First-principles data

crystal & system & functional & remark & standard deviation across samples of the minimum formation energy plus long-range diffusion barrier, charge +1 [eV] \\
\hline
amorphous indium titanium oxide (In:Ti = 5:1 in atomic ratio) with interstitial hydrogen & E_F = E_CBM, μ = ½E(H2) & HSE06 & a learned potential made the glass; the activation energy is too high, to judge by measurements on In-Ga-Zn oxides & 0.06 \\
interstitial H in amorphous In-Hf oxide (In:Hf = 5:1) & Fermi level at the conduction band minimum, against ½H2 & HISS & a learned potential made the glass; the activation energy is too high, to judge by measurements on In-Ga-Zn oxides & 0.08 \\
interstitial H in amorphous InGaZnO4 (cooled at 3 K/ps) & Fermi level at the conduction band minimum, against ½H2 & HSE06 (relaxed in HSE06) & a learned potential made the glass; the activation energy is too high, to judge by measurements & 0.10 \\